Computed values

HSE06 run on monoclinic CdCu2Se3SiTe (Cm) finished: E_form of the lowest-energy stoichiometric antisite pair = 0.34 eV
the study of a defect (r²SCAN+rVV10, against HSE06's band edges) run on W(N3)6 (P-3), C on N's site finished: mid-gap defect formation energy in the most favourable chemical-potential limit = 0.62 eV
r²SCAN+rVV10 run on tetragonal Hg3Se4Zn (I-42m) finished: cell volume per atom = 27.2 A^3/atom
HSE06 run on triclinic Al7O48ReY24 (P1) finished: calculated bandgap energy = 2.43 eV
r2SCAN run on BaAuAl2Ge (I4mm) finished: magnetic moment = 0.00 μB per atom
r2SCAN run on tetragonal CsNb3O10Sr2 (P4/mmm) finished: crystal density = 5.17 g/cm3, energy relative to competing phases = -13 meV atom⁻¹, cohesive energy = 6.32 eV/atom
r²SCAN+rVV10 run on monoclinic GaLa2N3 (C2/c) finished: bulk modulus K = 137 GPa
r2SCAN run on trigonal CoPdSb2 (P-3m1) finished: crystal density = 9.16 g/cm3, energy relative to competing phases = 42 meV atom⁻¹, cohesive energy = 3.70 eV/atom, electronic density of states at the Fermi level N(EF) = 0.47 per eV per atom
HSE06 run on orthorhombic Bi3Br4LaO4 (Amm2) finished: calculated Eg^dir = 3.25 eV, calculated E_gap with SO coupling = 2.71 eV
r²SCANh run on rhombohedral AsInTeZn (R3m) finished: magnetic moment = 0.00 μB per atom
r2SCAN run on orthorhombic AsRhV (Pnma) finished: maximum local magnetic moment = 1.98 μB, saturation magnetisation μ_0M_s = 0.00 T, E(lowest non-FM order) − E(FM) = -179 meV per magnetic atom
r2SCAN run on tetragonal Co2IrSc5(110) (I4/mcm) finished: surface energy = 1.59 J/m²